Calculated properties

## orthorhombic YMnNiGe2 in F222, #22
BEEF-vdW results
average volume per atom: 17.1 Å3/atom

## Rb5AuO2Te in P4/mmm, on the lattice of Rb5AgO2Te
HSE06 hybrid DFT results
calculated bandgap: 2.32 eV

## trigonal Ti2NiAl3 in P3m1, #156, at the lattice parameters of Ti2AgAl3
MS-PBEl results
DOS near E_F (about ±0.2 eV): 0.742 states/eV per atom

## tetragonal ordered HgS0.25Se0.5Te0.25 in P-4m2, #115
Stillinger-Weber (force field) results
compression modulus: 51 GPa

## trigonal Hf2ZrSe2Te4 in P3m1, #156, uniaxial strain ∥ [11-20]: -1.6%
r²SCAN+D3(BJ) results
a: 3.900 Å
c: 19.83 Å
crystal density: 7.167 g cm⁻³
average nearest-neighbour interatomic distance: 2.785 Å
minimum distance from Te to its nearest neighbors: 2.860 Å
longest center-to-vertex distance in the Te coordination polyhedron: 2.918 Å

## Ba3Ti2S7 in I4/mmm, at 0.5 GPa
HSE06 hybrid DFT results
average volume per atom: 23.8 Å3/atom

## tetragonal ordered AgGa2.5Al0.5 in I4/mmm, #139
MACE-MPA-0 (machine-learned potential) results
formation enthalpy: 0.04 eV atom⁻¹

## tetragonal Ga2GeS in I-42d, #122
r2SCAN meta-GGA results
reciprocal of the direction-averaged inverse hole effective mass: 0.262 m₀

## orthorhombic TaAu in Pmma, #51
PET-OMat-S (machine-learned potential) results
formation enthalpy: -0.03 eV atom⁻¹

## monoclinic Mg2SnS3O in Cm, #8
HSE06 hybrid DFT results
compression modulus: 49 GPa

## TiP in Fm-3m
DFT (PBEsol) results
remark: without LO-TO splitting
highest optical phonon frequency at Γ: 366 cm⁻¹

## Li2YRhO4 in P2/m
WC results
remark: doubtful
CBM effective mass: 1.39 m₀